Simulation summary

Σ9(114) molybdenum grain boundary containing an interstitial sulfur impurity at position 2 | r2SCAN (CP2K, on a learned potential's structure, mesh ang: 28, transmission mesh ang: 130) | grain boundary specific resistivity: 1.109 fΩ m²
Σ17(410) copper grain boundary with the atom at its large-volume site removed | LDA (SIESTA, on a learned potential's structure, single-ζ) | grain boundary specific resistivity: 0.264 fΩ m²
a Σ5(310) grain boundary in Mo with O in hole 1 and C in hole 3 and O for its tight atom | r2SCAN (our DFT code, on a learned potential's structure) | grain boundary specific resistivity: 2.923 fΩ m²
a Σ3 twist (110) grain boundary in Cu with O for its tight atom | LDA (CP2K, on a learned potential's structure, grid ry: 600, mesh ang: 28, transmission mesh ang: 130) | grain boundary specific resistivity: 0.586 fΩ m²
a (11-24) grain boundary in Ru with C in hole 2 and C in hole 3 | r2SCAN (CP2K, on a learned potential's structure, transmission mesh ang: 130) | grain boundary specific resistivity: 0.65 fΩ m²
(11-23) grain boundary in Ru with interstitial S at site 2 and substitutional S at the tight site | r2SCAN (CP2K, on a learned potential's structure, mesh ang: 28, transmission mesh ang: 130) | grain boundary specific resistivity: 0.964 fΩ m²
Σ5(310) grain boundary in cobalt with phosphorus occupying interstice 2 and carbon replacing the host atom at the spacious site | r2SCAN (our DFT code, mesh ang: 32, transmission mesh ang: 130) | grain boundary specific resistivity: 1.021 fΩ m²
a (10-14) grain boundary in Ru with O in hole 1 and C for its roomy atom and S for its tight atom | LDA (CP2K, on a learned potential's structure, mesh ang: 28, transmission mesh ang: 130) | grain boundary specific resistivity: 0.918 fΩ m²
Cu Σ5(310) STGB with S_Cu at the loose site | r2SCAN (our DFT code, on a learned potential's structure) | grain boundary specific resistivity: 0.903 fΩ m²
Σ3(111) CSL boundary in W hosting chlorine in interstitial void no. 1 | r2SCAN (our DFT code, on a learned potential's structure) | grain boundary specific resistivity: 1.736 fΩ m²
C-doped Cu Σ5(310) GB (tight-site substitution) | r2SCAN (CP2K, on a learned potential's structure) | grain boundary specific resistivity: 0.703 fΩ m²
Ru(10-13) GB | LDA (CP2K, on a learned potential's structure, mesh ang: 28, transmission mesh ang: 130) | grain boundary specific resistivity: 0.312 fΩ m²
Σ5(310) boundary in a bicrystal of molybdenum | LDA (CP2K, unrelaxed, basis: double-ζ polarised, grid ry: 600, mesh ang: 28, transmission mesh ang: 130) | grain boundary specific resistivity: 0.654 fΩ m²
Σ9(221) grain boundary in Co with S at interstitial site 1 and F at the tight substitutional site in a 2-fold supercell | r2SCAN (our DFT code, mesh ang: 32, transmission mesh ang: 130) | grain boundary specific resistivity: 1.088 fΩ m²
Ru (10-12) GB with S segregated to interstitial site 1 and O to interstitial site 3 | r2SCAN (our DFT code, on a learned potential's structure, cutoff ev: 500, mesh ang: 28, transmission mesh ang: 130) | grain boundary specific resistivity: 0.918 fΩ m²
Σ11(113) grain boundary in rhodium with carbon occupying interstitial position 1 | LDA (SIESTA, on a learned potential's structure, basis: double-ζ polarised, mesh ang: 28, transmission mesh ang: 130) | grain boundary specific resistivity: 0.433 fΩ m²
Σ5(210) grain boundary in Rh with substitutional Cl at the loose site | r2SCAN (our DFT code, on a learned potential's structure) | grain boundary specific resistivity: 0.669 fΩ m²
Σ11(332) grain boundary in Cu with S in hole 1 and C in hole 3 and its roomy atom taken out and S for its tight atom | LDA (CP2K, on a learned potential's structure, mesh ang: 28, transmission mesh ang: 130) | grain boundary specific resistivity: 1.032 fΩ m²
Σ3(111) CSL boundary in W hosting oxygen in interstitial void no. 1 | r2SCAN (CP2K, on a learned potential's structure, mesh ang: 28, transmission mesh ang: 130) | grain boundary specific resistivity: 1.269 fΩ m²
O-doped Ru (10-11) GB (substitutional, loose site, 2× cell) | r2SCAN (CP2K, on a learned potential's structure, mesh ang: 28, transmission mesh ang: 130) | grain boundary specific resistivity: 0.627 fΩ m²
a (10-13) grain boundary in Ru with C in hole 1 and O for its tight atom | LDA (SIESTA, on a learned potential's structure, basis: double-ζ polarised, grid ry: 400, mesh ang: 28, reach ang: 12, transmission mesh ang: 130) | grain boundary specific resistivity: 0.594 fΩ m²
N-doped Ir Σ3(111) grain boundary (interstitial site 1, 2-fold supercell) | r2SCAN (CP2K, on a learned potential's structure, mesh ang: 28, transmission mesh ang: 130) | grain boundary specific resistivity: 0.811 fΩ m²
Σ5(310) tungsten grain boundary with boron occupying interstitial position 1 | r2SCAN (CP2K, on a learned potential's structure, mesh ang: 28, transmission mesh ang: 130) | grain boundary specific resistivity: 2.159 fΩ m²
Σ11(113) grain boundary in molybdenum with oxygen occupying interstitial position 1 | LDA (CP2K, on a learned potential's structure) | grain boundary specific resistivity: 0.982 fΩ m²